Task: estimate the r2SCAN ΔSCF on HSE06 geometries result for an O atom (bonded to 3 Ga at 1.87 to 1.92 Å; 3.0 Å from the defect's centre; 4.6 Å into the amorphous InGaZnO4 from the interface) at an O vacancy (charge +2; 6.5 Å into the amorphous InGaZnO4 from the interface) in a stack of a-HfO₂ on a-InGaZnO₄ (remark: atoms' shifts narrowly missed their lab check; one small model of the interface).
Answer: XPS binding-energy shift of O 1s from the same atom's defect-free value 0.23 eV

Task: estimate the r2SCAN ΔSCF result for an O atom (neighbours Ga at 1.84 Å (which has 4 O), Zn at 1.92 Å (2 O), Zn at 2.08 Å (5 O), Zn at 2.18 Å (4 O); 3.16 Å from the defect) at an O vacancy holding two H (charge 0; as two H on metals; the missing O was bonded to 1 In and 2 Zn; nearest metals Zn at 2.2 Å, In at 2.2 Å, Zn at 2.4 Å, In at 2.9 Å and Zn at 3.2 Å) in amorphous multicomponent oxide with In, Ga and Zn cations in a mole ratio of 2:1:3 (remark: not checked against measurements; a learned potential made the glass).
Answer: O 1s core-level shift (CLS) from the mean O binding energy in the pristine film 0.41 eV

Task: estimate the HSE06 ΔSCF on r2SCAN geometries result for an O atom (neighbours Ga at 1.93 Å (which has 3 O), Ga at 1.93 Å (6 O), In at 2.19 Å (6 O); 3.29 Å from the defect) at an O vacancy holding one H (charge -1; as H on metal; the missing O was bonded to 3 In and 1 Ga; nearest metals Ga at 1.7 Å, In at 1.8 Å, In at 2.5 Å, Ga at 3.6 Å and Ga at 3.7 Å) in non-crystalline In-Ga oxide of metal composition In:Ga = 1:1 (remark: not checked against measurements; a learned potential made the glass; metals trap two of the electrons, and in HSE06 such forms are almost never as stable as charge +1; without the cell's charged background, about 0.2 eV higher per unit of positive charge).
Answer: O 1s core-level shift (CLS) from the mean O binding energy in the pristine film -0.69 eV

Task: estimate the LAK ΔSCF on r2SCAN geometries result for an O atom (neighbours Ga at 1.86 Å (which has 4 O), Zn at 1.86 Å (4 O), In at 2.18 Å (6 O)) in amorphous multicomponent oxide with In, Ga and Zn cations in a mole ratio of 3:1:2 (pristine, quenched model 6) (remark: not checked against measurements; a learned potential made the glass).
Answer: O 1s core-level shift (CLS) from the mean O binding energy in the pristine film 0.05 eV

Task: estimate the LAK ΔSCF on r2SCAN geometries result for a hydroxyl's O at interstitial H (charge +1) in amorphous multicomponent oxide with In, Ga and Zn cations in a mole ratio of 1:4:1 (remark: a learned potential made the glass; without the cell's charged background, about 0.2 eV higher per unit of positive charge; some sites include a lasting rearrangement of the glass).
Answer: avg. ΔBE(O 1s) (8 sites, vs. mean O BE of the defect-free film) 1.43 eV, O 1s chemical shift with respect to the average O 1s binding energy in the defect-free film, lowest of 8 sites 0.73 eV and highest O 1s core-level shift among 8 sites, relative to the mean O 1s binding energy of the defect-free film 1.93 eV

Q: What does r2SCAN ΔSCF give for an O atom (neighbours In at 2.09 Å (which has 5 O), In at 2.11 Å (5 O), In at 2.19 Å (6 O); H at 2.28 Å; 2.28 Å from the defect) at an O vacancy holding two H (charge 0; as two H on metals; the missing O was bonded to 1 In, 1 Ga and 1 Zn; nearest metals Zn at 1.5 Å, Ga at 2.0 Å, In at 2.2 Å, Ga at 2.8 Å and Zn at 3.7 Å) in amorphous multicomponent oxide with In, Ga and Zn cations in a mole ratio of 2:1:1 (remark: not checked against measurements; a learned potential made the glass)?
A: The O 1s core-level shift (CLS) from the mean O binding energy in the pristine film is -0.50 eV.

Q: What does r2SCAN ΔSCF give for a nearest-neighbor Oᵢ–Hᵢ pair in hexagonal lanthanum(III) oxide (space group P-3m1, #164) (charge -1, on the O site with 6 La at 2.73 Å, atom: O with 1 H at 1.19 Å, 3 La at 2.28 to 2.36 Å and 2 O at 2.33 to 2.55 Å, part of the defect) (remark: such values missed their lab check)?
A: The O 1s XPS chemical shift vs. the mean of all oxygen sites in the defect-free crystal is 0.15 eV, the initial-state component of the O 1s XPS chemical shift, referenced to the mean of all oxygen sites in the defect-free crystal is -0.31 eV and the final-state contribution to the O 1s core-level shift relative to the average over O sites in the perfect crystal is 0.46 eV.

Q: What does r2SCAN ΔSCF on r2SCAN+rVV10 geometries give for an O atom (in CO; bonded to C) of reacted COS (split into CO (on Ir) and S (on Ir)) on Ir(111) slab with a p(2×2) array of O adatoms in threefold fcc positions (¼ monolayer) (at a coverage of 0.98/nm²) (remark: not checked against measurements; other products may be lower)?
A: The O 1s core-level shift (CLS) from O bound to C in gas-phase COS after conversion to the vacuum scale by adding the adsorbate-free surface's work function is -2.55 eV, the O 1s initial-state shift vs. C-bound O in COS(g), adsorbate-free surface work function added is 0.50 eV and the O 1s core-level shift minus its initial-state part, both relative to O bonded to C in gas-phase COS and with the adsorbate-free surface work function added is -3.05 eV.

Task: estimate the PBEsol ΔSCF on HSE06 geometries result for an O atom (bonded to 3 Zr at 2.08 to 2.11 Å; 4.3 Å into the amorphous ZrO2 from the interface) in a stack of a-ZrO₂ on a-SiO₂ (remark: atoms' shifts narrowly missed their lab check; one small model of the interface).
Answer: O 1s core-electron binding energy shift (ΔCEBE), with the a-ZrO₂ interior average set to zero -0.38 eV, initial-state ΔBE(O 1s) vs. mean line in the a-ZrO₂ interior -0.35 eV and final-state (relaxation) component of the O 1s chemical shift referenced to the mean peak position inside the amorphous ZrO₂ -0.03 eV

Task: estimate the PBEsol ΔSCF on HSE06 geometries result for an O atom (bonded to 3 Al at 1.74 to 1.87 Å; 3.6 Å from the defect's centre; 2.9 Å into the amorphous Al2O3 from the interface at the Ga face (0001) of GaN) at an O vacancy (charge +2; 2.7 Å into the amorphous Al2O3 from the interface at the Ga face (0001) of GaN) in a stack of Al₂O₃ layer on the (0001) surface of GaN (remark: atoms' shifts narrowly missed their lab check; one small model of the interface; the glass has partly ordered; includes a wider rearrangement of the stack; atoms move off their sites).
Answer: O 1s core-electron binding energy shift (ΔCEBE), zeroed at the interior average of the amorphous Al₂O₃ film without the defect 0.49 eV, O 1s initial-state shift with respect to the average binding energy in the interior of the amorphous Al₂O₃ without the defect 0.52 eV and O 1s final-state shift, referenced to the mean peak position in the interior of the pristine amorphous Al₂O₃ -0.03 eV

Task: estimate the PBEsol ΔSCF on HSE06 geometries result for an O atom (bonded to 2 Si at 1.64 to 1.71 Å and 1 La at 2.67 Å; at the SiO2/HfO2 interface nearest the channel's upper face) in a stack of La-incorporated HfO₂/SiO₂ on Si(001) (remark: atoms' shifts narrowly missed their lab check; one small model of the interface).
Answer: O 1s BE shift (vs. mean line inside the a-SiO₂ on top of the channel) 0.07 eV, O 1s binding energy shift due to initial-state effects, relative to the line averaged over the interior of the amorphous SiO₂ film on the channel's upper side 0.34 eV and O 1s final-state shift vs. the mean peak position inside the a-SiO₂ on the channel's top face -0.27 eV

Q: What does HSE06 ΔSCF on r2SCAN+rVV10 geometries give for an O atom (in C2H3O2; bonded to C, and to Hf of the surface; one of 2 alike) of reacted acetic acid (split into C2H3O2 (on Hf) and H (on O)) on bare (-111) surface of monoclinic HfO₂ (at a coverage of 0.76/nm²) (remark: not checked against measurements; other products may be lower)?
A: The O 1s core-level shift with respect to C-bound O in gaseous AcOH is -0.94 eV.